DFT results

When ReW2C3 in P-6m2 is calculated with DFT-r2SCAN, the net magnetic moment μ is 0.00 Bohr magnetons per atom.
We ran DFT-r2SCAN on ordered CuGa0.5Al0.5O2 in P2/m and found that its net magnetic moment μ is 0.00 Bohr magnetons per atom.
When V2W2Os in I4/mmm is calculated with DFT-PBEsol, the net magnetic moment μ is 0.00 Bohr magnetons per atom.
When Mn3Ta2Ge in P63/mmc is calculated with DFT-r2SCAN, the net magnetic moment μ is 0.00 Bohr magnetons per atom.
We ran DFT-r2SCAN on Ti3InB4 in P-6m2 and found that its net magnetic moment μ is 0.00 Bohr magnetons per atom.
We ran DFT-r2SCAN on Ti3Si in I-4 and found that its net magnetic moment μ is 0.00 Bohr magnetons per atom.
When Y6C2N in C2/m is calculated with r²SCAN+rVV10, the net magnetic moment μ is 0.11 Bohr magnetons per atom.
We ran r²SCAN+rVV10 on PaTe in Pm-3m (remark: the magnetic order is undecided) and found that its net magnetic moment μ is 0.79 Bohr magnetons per atom.
We ran r²SCAN+rVV10 on BiGaSc6 in P4/mmm and found that its net magnetic moment μ is 0.67 Bohr magnetons per atom.
We ran r²SCANh on CsK3SnGe8 in I4mm and found that its net magnetic moment μ is 0.00 Bohr magnetons per atom.
When Hf9HgSn2 in P63/mmc is calculated with DFT-r2SCAN, the net magnetic moment μ is 0.00 Bohr magnetons per atom.
We ran DFT-r2SCAN on Sn2CdHf9 in P4/mmm and found that its net magnetic moment μ is 0.00 Bohr magnetons per atom.